First-principles data

AlH(CH₃)/θ-CuAl₂(001) (Al-terminated) by optB88-vdW//rev-vdW-DF2 (remark: the same calculation in rev-vdW-DF2 missed its lab check) → formation energy (against Al(s) and CH4(g)) -0.22 eV
AlH(acac) adsorbed on Al/Sc-terminated Al₃Sc(111), acac: acetylacetonate by rev-vdW-DF2 → shortest bond from adsorbate Al to surface Al 2.63 Å, shortest bond from adsorbate Al to surface Sc 2.76 Å, shortest bond from adsorbate H to surface Sc 2.11 Å, longest C-C bond length within the adsorbate 1.49 Å, Al-O bond length within the adsorbate 1.83 Å, C-O bond length within the adsorbate 1.30 Å
amorphous-Al₂O₃/β-Ga₂O₃(-201) stack, Ga atom (bonded to 6 O at 1.91 to 2.18 Å; 2.2 Å into the β-Ga2O3 from the interface) in a stack by PBEsol ΔSCF on HSE06 geometries (remark: atoms' shifts narrowly missed their lab check; one small model of the interface; the glass has partly ordered) → core-level Ga 2p binding-energy shift (relative to the mean line inside the β-Ga2O3) -0.06 eV, initial-state part of the Ga 2p shift (relative to the mean line inside the β-Ga2O3) -0.07 eV, final-state (screening) part of the Ga 2p shift (relative to the mean line inside the β-Ga2O3) 0.01 eV
amorphous oxide of In and Ga in the atomic ratio 1:1, Ga atom (bonded to 6 O; 3.76 Å from the defect) at an O vacancy (charge 0; the missing O was bonded to 4 In; nearest metals In at 1.7 Å, In at 2.1 Å, In at 2.5 Å, In at 2.6 Å and Ga at 3.8 Å) by LAK on r²SCAN geometries (remark: such values missed their lab check; a learned potential made the glass; includes a lasting rearrangement of the glass) → quadrupole coupling C_Q of ⁷¹Ga 15.0 MHz
Al(EtCp)I adsorbed on Al/Co-terminated CoAl(110) by rev-vdW-DF2 → Al-I bond length within the adsorbate 2.54 Å
wurtzite AlN with In on 4.17% of the cation sites and Y on 4.17% of the cation sites, stress-free, one quasi-random Al44In2Y2N48 cell by r²SCAN+rVV10 → static permittivity perpendicular to c (at fixed strain) 8.26, static permittivity along c (at fixed strain) 9.81
wurtzite-structure ZnO with 25% of its cation sites occupied by Sr, stress-free, one quasi-random Zn36Sr12O48 cell by DFT-HSE06 (remark: the same calculation in r2SCAN+rVV10 missed its lab check) → optical permittivity perpendicular to c 3.59, optical permittivity along c 3.61
CSTi₂ MAX phase, r2SCAN structure by LAK → ballistic conductance per area (across the (0001) plane) 0.211 ×10¹⁵ S/m², ballistic conductance per area (across the (10-10) plane) 0.277 ×10¹⁵ S/m², ballistic conductance per area (across the (11-20) plane) 0.280 ×10¹⁵ S/m², ballistic conductance per area (across the (10-11) plane) 0.276 ×10¹⁵ S/m²
reaction 2 Al(CH3CH(CH2)CH3)3(g) + Ni(acac)2(g) → Ni(s) + 2 Al(CH3CH(CH2)CH3)2(acac)(g) + 2 CH3C(CH2)CH3(g) + H2(g), acac: acetylacetonate by r²SCAN+rVV10//rev-vdW-DF2 (remark: this method missed its lab check, putting depositions too far uphill) → electronic reaction energy -3.01 eV, reaction free energy with each gas at 1 bar (200 °C) -4.57 eV, reaction free energy with each gas at 1 bar (300 °C) -4.85 eV, reaction free energy with each gas at 1 bar (400 °C) -5.12 eV
aqueous conversion of [Sn(H2PO4)(H2O)4]⁺ (roughly square pyramidal, singlet, ligand bound by 1 phosphoryl O, protonated at phosphoryl O ×2) to [Sn(H2PO4)(H2O)3]⁺ (seesaw, singlet, ligand bound by 1 phosphoryl O, protonated at phosphoryl O ×2), balanced by liquid water; ligand, in any protonation state: phosphate by PBE0-D3(BJ)/SMD//B3LYP-D4 with no outer waters (remark: not checked against measurements) → standard Gibbs energy change at 25 °C -6.5 kJ/mol
aqueous acid–base equilibrium [WO₂F₂(H₂O)₂] ⇌ H⁺ + [WO₂F₂(OH)(H₂O)]⁻ by PBE0-D3(BJ)/SMD//B3LYP-D4 with 12 explicit outer waters (remark: the same calculation in ωB97M-V/SMD missed its lab check; the method's mean absolute error on like measurements is 2.2 log units) → pKa at 25 °C 1.8
gas-phase dissociation GeMe2(CF3) → GeMe2 + CF3 by PBE0-D3(BJ)//ωB97X-D3(BJ) (remark: not checked against measurements; a structure keeps a stray imaginary mode) → bond dissociation energy at 0 K 2.10 eV
[TiF₃(H₂O)₃]⁺ + F⁻ ⇌ [TiF₄(H₂O)₂] + H₂O in water by DLPNO-CCSD(T)/CBS//B3LYP-D4 plus ωB97M-V/SMD solvation with no outer waters (remark: the same calculation in ωB97M-V/SMD missed its lab check; the method's mean absolute error on like measurements is 9.5 log units) → log10 of the binding constant at 25 °C 27.4
amorphous In-Ga-Zn-O (In:Ga:Zn = 4:2:3), In atom (with a share of the trapped electrons; neighbours O at 2.06, 2.09 and 2.24 Å; nearest metal Ga at 2.66 Å; 3.84 Å from the defect) at an O vacancy holding one H (charge -1; as H on metal; the missing O was bonded to 2 In and 1 Ga; nearest metals Ga at 1.7 Å, In at 2.1 Å, Zn at 2.7 Å, In at 3.4 Å and Zn at 3.5 Å) by LAK ΔSCF on r²SCAN geometries (remark: not checked against measurements; a learned potential made the glass; it may ionize in a larger cell; metals trap two of the electrons, and in HSE06 such forms are almost never as stable as charge +1; includes a lasting rearrangement of the glass; without the cell's charged background, about 0.2 eV higher per unit of positive charge) → core-level In 3d binding-energy shift (relative to its element's mean in the defect-free film) -0.61 eV
cubic Sc2O3 (Ia-3), vacancy of O, in its lowest form at each charge by DFT-r2SCAN (remark: the supercell may bias an open shell's anisotropy; not checked against measurements) → lowest principal value of the elastic dipole (positive if it expands the crystal) (charge +1, Fermi level at the valence band top) -0.7 eV, middle principal value of the elastic dipole (positive if it expands the crystal) (charge +1, Fermi level at the valence band top) 0.9 eV, highest principal value of the elastic dipole (positive if it expands the crystal) (charge +1, Fermi level at the valence band top) 2.3 eV
HfO₂ on InGaZn₄O₇ (both amorphous), Zn atom (bonded to 5 O at 2.04 to 2.17 Å; 1.7 Å into the amorphous HfO2 from the interface) in a stack by r²SCAN ΔSCF on HSE06 geometries (remark: atoms' shifts narrowly missed their lab check; one small model of the interface; includes this model's interface dipole) → core-level Zn 2p binding-energy shift (relative to the mean line inside the amorphous InGaZn4O7) -0.15 eV